tetragonal WFePtNi (space group P4mm, #99)
functional: LAK
remark: doubtful: it includes the strain energy of another functional's geometry
formation energy: -0.07 eV per atom

trigonal HfZrTi₂Mo₈ (space group P3m1, #156)
functional: PET-OMat-S (machine-learned potential)
formation energy: -0.05 eV per atom

monoclinic Sn₂S₃Se (space group Cm, #8), ordering with Cm symmetry, 38% of pairs unlike
functional: PBE+D3(BJ)
formation energy: -0.48 eV per atom

tetragonal BaAl₂HfO₆ (space group P4/mmm, #123)
functional: BLYP
remark: doubtful: it includes the strain energy of another functional's geometry
formation energy: -3.12 eV per atom

orthorhombic Pd₅NiGe₃ (space group Amm2, #38)
functional: r²SCAN+rVV10
remark: doubtful: it includes the strain energy of another functional's geometry
formation energy: -0.50 eV per atom

cubic barium titanium oxide (space group Pm-3m, #221), Pmmm prior to relaxation
functional: SevenNet-0 (machine-learned potential)
formation energy: -3.13 eV per atom
lab value: BaTiO3 (P4mm): formation enthalpy -1659.8 kJ/mol (298 K)

rhombohedral CrMoC₂ (space group R-3m, #166)
functional: LDA
remark: doubtful: it includes the strain energy of another functional's geometry
formation energy: 0.12 eV per atom

tetragonal Pb₂TiSnO₆ (space group P4/mmm, #123)
functional: LDA
formation energy: -2.19 eV per atom

rhombohedral Cd₃Ga₂O₆ (space group R3m, #160)
functional: MACE-MPA-0 (machine-learned potential)
formation energy: -1.43 eV per atom

tetragonal Pb₂HfTiO₆ (space group P4/mmm, #123)
functional: PBE
formation energy: -2.42 eV per atom

monoclinic TaWNbP₃ (space group Cm, #8)
functional: PBEsol
formation energy: -0.88 eV per atom

trigonal ZrMoN₂ (space group P-3m1, #164)
functional: PET-OMAD-S (machine-learned potential)
formation energy: -1.02 eV per atom

MgZnO2 (space group R-3m)
functional: rev-vdW-DF2
formation energy: -2.09 eV per atom

cubic rubidium hexafluoronickelate(IV) (Rb₂NiF₆) (space group Fm-3m, #225)
functional: PBE
formation energy: -2.22 eV per atom

hexagonal Ga₃AlB₂P₆ (space group P-6m2, #187)
functional: PBE+D3(BJ)
formation energy: 0.32 eV per atom

cubic YPdIn (space group F-43m, #216)
functional: PET-MAD-S 1.6 (machine-learned potential)
formation energy: -0.76 eV per atom